First-principles data

Cs2MnF6 (cesium hexafluoromanganate(IV)) [Fm-3m] by PBE → magnetic moment 0.3 μB/atom
cesium lutetium chromium sulfide Cs5Lu3Cr2S10 [R-3m] by r2SCANh → band gap by r2SCANh 2.36 eV, excess of the least direct gap over the band gap by r2SCANh 0.04 eV
Ti3Zr3Si2B [P-62m] by PBE → density 5.35 g/cm³, energy above competing phases 4 meV/atom, cohesive energy 6.23 eV/atom, states at Fermi level 0.69 per eV per atom
RhTeBr [P2/m] by r2SCAN+rVV10 → volume 24 Å³/atom
Sr2HfTiO6 [I4/m] by r2SCAN → density 6.47 g/cm³, energy above competing phases 13 meV/atom, cohesive energy 6.71 eV/atom
molybdenum rhenium carbide Mo2ReC2 [I4/mmm] by PBE → density 11.77 g/cm³, energy above competing phases 156 meV/atom, cohesive energy 7.18 eV/atom, states at Fermi level 0.33 per eV per atom
Sc3Ni2CuAl3 intermetallic [P-62m] by r2SCAN → volume 16 Å³/atom
NaFeSiF7 [Imma] by r2SCAN → magnetic moment 0.0 μB/atom
BaBeZnAs2 [P4/nmm] by r2SCAN → formation energy -0.8 eV/atom
TlFeF4 [I41/a] by PBE → largest atomic moment 3.68 μB, magnetisation 0.00 T, lead of parallel spins over the best other order -3 meV per magnetic atom
thallium scandium zirconium sulfide TlScZrS6 [C2/m] by HSE06 → computed band gap 1.4 eV
barium silver oxide Ba3Ag2O5 [Immm] by r2SCAN → volume 18 Å³/atom
uranium technetium nitride U2TcN2 [I4/mmm] by r2SCAN → largest atomic moment 1.37 μB, magnetisation 0.47 T, size of the spin polarisation at Fermi level 63 %
CsAs3O4Cl2 [P1] by r2SCANh → computed band gap 4.8 eV
Pb2SeO4F2 [C2/c] by HSE06 → computed band gap 4.7 eV
CdI2-type vanadium(II) chloride by HSE06 → magnetic moment 0.0 μB/atom
barium uranium gold silicide BaUAu4Si4 [P4/mmm] by PBE → volume 20 Å³/atom
potassium vanadium oxide KVO2 [P41212] by r2SCAN → volume 16 Å³/atom
Cd2Ba3O3S2 [R3m] by r2SCAN → formation energy -2.0 eV/atom
vanadium iron silicide VFeSi [Pnma] by r2SCAN → magnetic moment 0.0 μB/atom
MoSeCl3 [C2/m] by HSE06 → computed least direct gap 1.82 eV
BaTe2 (barium ditelluride) [I4/mcm] by rev-vdW-DF2 → volume 38 Å³/atom
TlMnCl4 [R-3] by r2SCAN+U+rVV10 (remark: with spin-orbit coupling) → energy above competing phases 90 meV/atom
potassium lithium uranium oxide K2Li4UO6 [P-3m1] by HSE06 → computed least direct gap 4.20 eV